Calculated properties

GGA-PBEsol run on Ta5NbC6 in P2/m, substitutional P on the C site (site 3 of 4), 16.7% P substitution finished: density of electronic states g(E) within roughly 0.4 eV on either side of the Fermi level = 0.394 states/eV per atom
DFT-LDA run on TiNbRu2 in P4/mmm finished: density of electronic states g(E) within roughly 0.4 eV on either side of the Fermi level = 0.830 states/eV per atom
DFT-LDA run on BiTaS4 in Cm, neutral Bi vacancy, 36-atom cell finished: density of electronic states g(E) within roughly 0.4 eV on either side of the Fermi level = 0.283 states/eV per atom
GGA-PBEsol run on Hf2AuAl3 in R-3m, substitutional Zr on the Hf site, 12.5% Zr substitution finished: density of electronic states g(E) within roughly 0.4 eV on either side of the Fermi level = 0.625 states/eV per atom